In2CdSiAs4 (102) surface (space group I-42m) | r²SCAN+rVV10 | ionization potential: 5.20 eV
AgZn2BO4 (space group I-42m), (102) surface | DFT-r2SCAN | ionization potential: 5.82 eV
Ta2SrBaO7 (001) surface (space group Immm) | DFT-r2SCAN | ionization potential: 4.49 eV
SnHgAg2Te4 (001) surface (space group I-42m) | r²SCAN+rVV10 | ionization potential: 5.14 eV
Ni2BaF6 (201) surface (space group Pnma) | r²SCAN+U | ionization potential: 6.73 eV
GaScTe3 (010) surface (space group Cmc21) | r²SCAN+rVV10 | ionization potential: 5.27 eV
TlScS2 (space group P63/mmc), (0001) surface | r²SCAN+rVV10 | ionization potential: 4.31 eV
SiTe (011) surface (space group Pnma) | r²SCAN+D4 | ionization potential: 4.62 eV